Computed values

Formula, Space group, Case, Functional, N(E) within ~0.4 eV of EF [states/eV per atom]
CuNiSn4, P4/mmm, "indium atom occupying a tin lattice site (In_Sn), 1 in 16", r2SCAN+SOC, 0.369